Simulation summary

MACE-MPA-0 (machine-learned potential) predicts that TaSiC$_{2}$ (space group P6$_{3}$mc) has a lowest ω$_{opt}$(Γ) (< 0 if imaginary) of 52.46 cm^-1. GGA-PBEsol predicts that WSiC$_{2}$ (space group P3m1) (ε$_{biax}$ = +1.5% in the (0001) plane) has an average volume per atom of 11.8 Å3/atom. GGA-PBEsol gives Sn3P4 (space group P63/m) a C44 of 11.75 GPa. GGA-PBEsol predicts that CoAl (space group P63/mmc) has a D(E) averaged from about 0.2 eV below to about 0.2 eV above E$_{F}$ of 0.816 states/eV per atom, a spin polarization near E$_{F}$ of -22.81 %, a largest single-site spin moment (m$_{max}$) of 0.584 μ_B, a Drude plasma energy ħω_p averaged over directions of 5.415 eV, a basal-plane Drude plasma energy ħω_p of 4.427 eV and a Drude plasma frequency for light polarized along c of 6.984 eV. AM05 predicts that L12 trinickel silicide (ε$_{biax}$ = -1% in the (001) plane) has an average volume per atom of 10.3 Å3/atom. LDA+U predicts that HfVO$_{4}$ (space group Pmmn) (at p = 8 GPa) has a largest single-site spin moment (m$_{max}$) of 1.095 μ_B. r²SCAN gives tantalum disilicide (TaSi$_{2}$) (space group I4/mmm) a D(E) averaged from about 0.2 eV below to about 0.2 eV above E$_{F}$ of 0.258 states/eV per atom and a Fermi-surface average of v$_{F}$ of 8.206 10⁵ m/s. PET-OMAD-S+D3(BJ) (machine-learned potential) predicts that wurtzite cadmium selenide (ε_[0001] = +3%, uniaxial) has a lowest ω$_{opt}$(Γ) (< 0 if imaginary) of 30.96 cm^-1.